DFT results

Q: What does HSE06 give for the (010) surface of Au6Ag5Sn [C2/m] (8.7 Å film)?
A: The theoretical band-gap energy is 0.00 eV.